Calculated properties

According to HISS, Zr8C4N (#166) has a computed band gap of 0.0 eV. According to rVV10, a 2D form of Sn2Se3 (#164) (1-layer) has a work function of 5.3 eV. At the hybrid DFT (HSE06) level, Rb2NaMnH6 (#164) shows an energy of formation of -0.1 eV/atom. According to r2SCAN+rVV10, Mo8Cr (#139) has an energy of formation of 0.1 eV/atom. According to GAM, a neutral Pd-on-Cu antisite defect (next to 4 Cu and 8 Pt) in Pt2PdCu3 (#123) (54-atom supercell) has a density of states within about 0.4 eV of the Fermi level of 0.919 states/eV per atom. According to BLYP, a (010)-oriented surface of MgCd2SSe2 (#71) (11.0 Å thick) has an ionization energy of 4.9 eV. According to DFT-PBEsol, As substituting for V in A15 V3Ge (Pm-3n) (1 in 24) has a substitution energy of 0.3 eV. At the hybrid DFT (HSE06) level, Cs3RbCd2Pb2 (Pm) shows an energy of mixing from Cs2CdPb and Rb2CdPb in the Cmcm structure of 1.855 meV/atom. At the DFT (r2SCAN) level, the (100) surface of BaCuSn (P4/nmm) (9.4 Å film) shows a surface energy of 0.6 J/m2. At the r2SCAN+rVV10 level, O-site H (6-fold site) in BaZrO3 (#140) (sublattice concentration 1/24) shows a computed widest gap near the Fermi level of 3.809 eV and a computed gap between filled and empty levels of 0.000 eV. Experimentally, undoped BaZrO3 (cubic perovskite, Pm-3m) has a band gap of 5.3 eV. According to DFT (LDA), the (110) surface of In2HfCl2Br4 (C2/m) (11.7 Å film) has an electron affinity of 4.0 eV. According to DFT-PBEsol, a (11-20) film of ScAuIn (about 9 Å thick, with Al for the outermost In) has a work function of 4.2 eV.